- SSe$_3$Sr$_4$ (R$\bar{3}$m): r2SCAN+rVV10 volume 29.6 Å³/atom
- Sr2Cu5Al5 (Cmmm): r2SCAN mean energy of a set of vacancies 1.35 eV
- Mo$_4$NbSi$_3$ (112) surface (I4/mcm): r2SCAN surface energy 2.34 J/m2
- Bi$_8$Ca$_3$Pd$_4$ (Pbam), Cd$_\text{i}$: r2SCAN+rVV10 (remark: with one Pd atom pushed out of its site, with the framework broken) binding energy of one added Cd atom -0.83 eV
- B$_{11}$Ta$_8$ (001) surface (Imm2): r2SCAN surface energy 3.94 J/m2
- In$_5$Mg$_2$ (201) surface (C2/c): r2SCAN work function 3.77 eV
- pyrite-type O$_2$Zn: r2SCAN formation energy -0.89 eV/atom; vs experiment: formation enthalpy -300 kJ/mol
- BaSe$_3$Ta (10$\bar{1}$0) surface (P6$_3$/mmc): r2SCAN+rVV10 surface energy 0.38 J/m2
- FeRh$_4$Si$_2$ (001) surface (Pnma): r2SCAN surface energy 2.09 J/m2
- Ac$_4$GeTe$_3$ (Cmmm), face: (0 1 0): PBEsol surface energy of the lowest termination of (010) 0.40 J/m², work function of the lowest termination of (010) 2.78 eV
- GeSe$_2$ (Fdd2), Mn$_\text{Ge}$: the study of a defect (r2SCAN+rVV10, along one configuration coordinate) width of the defect's emission band at half its height, at 300 K 0.28 eV, defect's Huang-Rhys factor 10.9
- AgGaSeTe (110) surface (Cc): r2SCAN+rVV10 surface energy 0.45 J/m2
- InS$_3$Sc (Cmc2$_1$): evGW0 from r2SCAN least direct gap by evGW0 3.49 eV
- LiH$_5$C$_3$O$_4$ (P2$_1$/c): r2SCAN+rVV10 bulk modulus 19 GPa
- Ag$_3$Al$_2$InTe$_6$ (110) surface (I$\bar{4}$): r2SCAN+rVV10 semilocal electron affinity 3.91 eV, semilocal ionisation energy 5.32 eV
- Ga$_2$SnTe (110) surface (I$\bar{4}$2d): r2SCAN ionization energy 4.64 eV